Simulation summary

1. monoclinic NpS$_2$I$_2$ (space group C2/m): r2SCAN+rVV10 b-axis hole mass m$_h$,b 2.0 m_e, hole effective mass at 2° from the normal to the ab plane 6.3 m_e, hole effective mass at 2° from the a axis 9.0 m_e
2. orthorhombic Sr$_3$GeTe$_4$ (space group Pmn2$_1$): r2SCAN+rVV10 a-axis hole effective mass 0.60 m_e, hole mass parallel to the c-axis 1.1 m_e, b-axis hole mass m$_h$,b 2.1 m_e
3. rhombohedral Na$_4$ScPu$_3$S$_8$ (space group R-3m): DFT-r2SCAN valence-band hole effective mass within the ab plane 36 m_e
4. Cs2AuBr5 (space group I4mm): r2SCAN+rVV10 valence-band hole effective mass within the ab plane 2.5 m_e, hole mass parallel to the c-axis 2.3 m_e